* MnAu2(CN)8·8H2O (space group P-1): r²SCAN+rVV10 mean net atomic charge of Mn from Bader analysis 1.62 e, mean net atomic charge of Au from Bader analysis 0.87 e, mean net atomic charge of C from Bader analysis 0.93 e, mean net atomic charge of O from Bader analysis -1.27 e, mean net atomic charge of N from Bader analysis -1.35 e, mean net atomic charge of H from Bader analysis 0.64 e
* Na2CeMnSe4 (space group P2/m): DFT-r2SCAN mean net atomic charge of Na from Bader analysis 0.86 e, mean net atomic charge of Ce from Bader analysis 1.86 e, mean net atomic charge of Mn from Bader analysis 1.21 e, mean net atomic charge of Se from Bader analysis -1.19 e
* Rb2PaI2Cl4 (space group I4/mmm): r²SCAN+rVV10 mean net atomic charge of Rb from Bader analysis 0.88 e, mean net atomic charge of Pa from Bader analysis 2.34 e, mean net atomic charge of I from Bader analysis -0.63 e, mean net atomic charge of Cl from Bader analysis -0.71 e
* alpha-Na3UO4: r²SCAN+U mean net atomic charge of Na from Bader analysis 0.87 e, mean net atomic charge of U from Bader analysis 2.71 e, mean net atomic charge of O from Bader analysis -1.33 e
* NdPd2Si (space group Pnma): DFT-r2SCAN mean net atomic charge of Nd from Bader analysis 1.59 e, mean net atomic charge of Pd from Bader analysis -0.79 e, mean net atomic charge of Si from Bader analysis 0.00 e
* Rb2CmF6 (space group P-62m): DFT-r2SCAN mean net atomic charge of Rb from Bader analysis 0.91 e, average Bader charge of Cm 2.67 e, mean net atomic charge of F from Bader analysis -0.75 e
* Ba3Au4Bi2 (space group C2/m): r²SCAN+rVV10 mean net atomic charge of Ba from Bader analysis 1.36 e, mean net atomic charge of Au from Bader analysis -0.74 e, mean net atomic charge of Bi from Bader analysis -0.56 e
* Y3Au2Zn2Si4 (space group Immm): DFT-r2SCAN mean net atomic charge of Y from Bader analysis 1.77 e, mean net atomic charge of Au from Bader analysis -1.82 e, mean net atomic charge of Zn from Bader analysis -0.02 e, mean net atomic charge of Si from Bader analysis -0.40 e
* PaCl4F (space group I4/m): r²SCAN+rVV10 mean net atomic charge of Pa from Bader analysis 2.80 e, mean net atomic charge of Cl from Bader analysis -0.52 e, mean net atomic charge of F from Bader analysis -0.73 e
* TeSe2 (space group R-3m): r²SCAN+rVV10 mean net atomic charge of Te from Bader analysis 0.88 e, mean net atomic charge of Se from Bader analysis -0.44 e
* V6Rh5Pd (space group Pm): DFT-r2SCAN mean net atomic charge of V from Bader analysis 1.04 e, mean net atomic charge of Rh from Bader analysis -1.06 e, mean net atomic charge of Pd from Bader analysis -0.93 e
* Ba11Bi9O30 (space group P-1): DFT-r2SCAN mean net atomic charge of Ba from Bader analysis 1.60 e, mean net atomic charge of Bi from Bader analysis 2.30 e, mean net atomic charge of O from Bader analysis -1.27 e
* LiRhP (space group P4/nmm): DFT-r2SCAN mean net atomic charge of Li from Bader analysis 0.88 e, mean net atomic charge of Rh from Bader analysis -0.29 e, mean net atomic charge of P from Bader analysis -0.58 e
* CaMg30CoO32 (space group P4/mmm): r²SCAN+U mean net atomic charge of Ca from Bader analysis 1.47 e, mean net atomic charge of Mg from Bader analysis 1.74 e, mean net atomic charge of Co from Bader analysis 1.32 e, mean net atomic charge of O from Bader analysis -1.72 e
* Co3Ge (space group P63/mmc): DFT-r2SCAN mean net atomic charge of Co from Bader analysis 0.02 e, mean net atomic charge of Ge from Bader analysis -0.06 e
* TaVO4 (space group C2/m): r²SCAN+U mean net atomic charge of Ta from Bader analysis 2.99 e, mean net atomic charge of V from Bader analysis 2.01 e, mean net atomic charge of O from Bader analysis -1.25 e